| crystal | space group | case | functional | calculated band-gap energy [eV] |
|---|---|---|---|---|
| Sn2CdZnO4 | P4/mmm | - | HSEsol | 0.0 |
| La2FeAlO6 | P4/mmm, tetragonal | at 4.5 GPa | RPBE | 0.0 |